Computed values

When WO3 (space group P63) is calculated with DFT (LDA) (remark: doubtful: it includes the strain energy of another functional's geometry), the energy of formation is -2.5 eV per atom. As measured, WO3 (P21/c) has a formation enthalpy of -201.45 kcal/mol (298 K, yellow form).
When LaCeAu2Sb2Bi2 (space group Pmm2) (1 + 1 superlattice) is calculated with DFT-PBEsol, the energy of formation is -0.7 eV per atom.
When wolframite-type gallium niobate is calculated with DFT-r2SCAN, the energy of formation is -2.6 eV per atom.
We ran vdW-DF3-opt2 on Pd3Pb (space group Pm-3m) and found that its calculated band gap is 0.0 eV.
We ran rVV10 on a two-dimensional (2D) nanosheet of VSe2H (bilayer, one layer rotated by 180°, Se directly above Se) and found that its electron affinity is 4.6 eV.
When NbMoNi6 (space group P-3m1) (SL with (m, n) = (2, 2)) is calculated with MGGAC, the density of states within about 0.4 eV of the Fermi level is 0.754 states/eV per atom.
We ran vdW-DF-cx on RbKCdO2 (space group I4mm) (remark: doubtful: it includes the strain energy of another functional's geometry) and found that its energy of formation is -1.3 eV per atom.
When ordered W0.5Mo0.5Ru (space group P4/mmm) is calculated with DFT (LDA), the calculated band gap is 0.0 eV.
We ran DFT-PBEsol on CrMoB (space group P4/mbm) (SL with (m, n) = (1, 1)) and found that its volume is 11 Å³ per atom.
When a sheet of In2O is calculated with DFT-HSE06, the calculated band gap is 0.0 eV.
We ran DFT-r2SCAN on Lu4Sb2BiAs (space group R-3m) (2 + 2 superlattice) and found that its energy of formation is -1.2 eV per atom.
When UBiTe (space group P4/nmm) is calculated with AM05, the density of states within about 0.4 eV of the Fermi level is 2.350 states/eV per atom, the spin polarisation near the Fermi level is 87.36 % and the largest spin moment on one atom is 2.504 μB.
When Ti4Fe3Ir (space group P4/mmm) is calculated with BEEF-vdW, the density of states within about 0.4 eV of the Fermi level is 0.706 states/eV per atom, the spin polarisation near the Fermi level is 32.20 %, the largest spin moment on one atom is 0.563 μB, the magnetocrystalline anisotropy (positive for an easy axis) is 0.003 meV/atom, the magnetocrystalline anisotropy per volume (positive for an easy axis) is 0.033 MJ/m³ and the orbital moment of the most magnetic element is 0.007 μB.
When a two-dimensional (2D) nanosheet of Mn2SSe2 (bilayer, one layer rotated by 180°, Se directly above Se) is calculated with DFT-HSE06, the work function is 5.9 eV.
We ran SevenNet-0 (machine-learned potential) on V4MoWMnFe (space group Pmm2) (SL with (m, n) = (1, 1)) and found that its bulk modulus is 208 GPa.
When SnGeSi2C2 (space group I-4m2) (SL with (m, n) = (1, 1)) is calculated with DFT-r2SCAN, the density of states within about 0.4 eV of the Fermi level is 0.260 states/eV per atom.
When CaCoRuSiGe (space group P4mm) (SL with (m, n) = (2, 2)) is calculated with DFT-r2SCAN, the density is 6.074 g/cm³, the mean distance to the nearest neighbour is 2.490 Å, the lattice constant a is 4.044 Å, the lattice constant c is 20.11 Å, the mean distance from Co to its 4 nearest neighbours is 2.319 Å and the mean distance from Ru to its 4 nearest neighbours is 2.386 Å.
When In2SeSH2 (space group Pm) (SL with (m, n) = (2, 2)) is calculated with HSE06+D3, the mean electron mass is 0.29 electron masses.
We ran DFT-HSE06 on TiSnS4 (space group Imma) (SL with (m, n) = (1, 1)) and found that its calculated band gap is 0.8 eV.
When rhodium germanide (space group Pnma) is calculated with DFT-r2SCAN, the density of states within about 0.4 eV of the Fermi level is 0.446 states/eV per atom.
When RuIrNi4Al2C (space group P4mm) (SL with (m, n) = (1, 1)) is calculated with DFT-HSE06 (remark: doubtful: it includes the strain energy of another functional's geometry), the energy of formation is -0.4 eV per atom.
We ran N12 on Ta3Te (space group Pm-3n) and found that its density of states within about 0.4 eV of the Fermi level is 0.500 states/eV per atom.
We ran DFT-HSE06 on Mo2FeCoIr4 (space group Pmmm) (SL with (m, n) = (1, 1)) and found that its volume is 13 Å³ per atom.
When SrAgIn2Sn (space group I4mm) is calculated with r²SCAN+SOC, the energy of formation is -0.4 eV per atom.
When CoRuCuAl2 (space group P4mm) (SL with (m, n) = (1, 1)) is calculated with DFT-r2SCAN, the energy of formation is -0.3 eV per atom.
When NbSeS (space group R-3m) (SL with (m, n) = (4, 4)) is calculated with GFN1-xTB (tight binding), the density of states within about 0.4 eV of the Fermi level is 1.094 states/eV per atom.
When LaYNi2Au (space group Pmma) (SL with (m, n) = (2, 2)) is calculated with DFT-r2SCAN, the mean distance from Y to its 10 nearest neighbours is 3.012 Å.
We ran rSCAN on GaAlO2 (space group R-3m) and found that its density of states within about 0.4 eV of the Fermi level is 0.022 states/eV per atom.
We ran DFT-PBEsol on Sc2SiSe (space group Cmcm) and found that its energy of formation is -1.3 eV per atom.
When Ti2ON (space group P4/mmm) is calculated with DFT (LDA) (remark: doubtful: it includes the strain energy of another functional's geometry), the energy of formation is -2.5 eV per atom.
We ran PET-MAD-S 1.6 (machine-learned potential) on CdPbAs2 (space group I-42d) and found that its elastic constant C44 is 27.14 GPa, its highest zone-centre vibration of the computed cell is 200.7 cm⁻¹, its Poisson's ratio (Hill average) is 0.326, its longitudinal speed of sound in a polycrystal is 3.409 km/s, its transverse speed of sound in a polycrystal is 1.731 km/s and its elastic Debye temperature is 186.2 K.
When InCrFBrCl (space group Pmmm) (SL with (m, n) = (3, 3)) is calculated with DFT-PBEsol, the calculated band gap is 0.0 eV.